Simulation summary

Compound	Space group	System	Method	Result
Rb2BaThS4	P2/m	on the lattice of Rb2BaThSe4	rev-vdW-DF2	calculated bandgap energy 2.35 eV
SrTiPt<sub>2</sub>Al	I-4m2, tetragonal	-	r2SCAN-L	DOS within ~0.2 eV of E<sub>F</sub> 1.047 states/eV per atom